Computed values

| crystal | case | theory | remark | C 1s XPS binding energy referred to the vacuum level of the surface before adsorption and calibrated to a single measured peak [eV] |
|---|---|---|---|---|
| a-SiO₂ (4.1 OH/nm²) | C atom (in C2H5; bonded to 3 H and C) of reacted AlEt3 (split into C4H10Al (on O) and C2H5 (on Si)), adsorbed at a surface density of 0.69 × 10¹⁴ per cm² | r2SCAN ΔSCF on r2SCAN+rVV10 geometries | its lab check passed, but had no case like this; one small patch, and a learned potential made the glass; the surface is metastable, as it has a lower form; other products may be lower | 289.78 |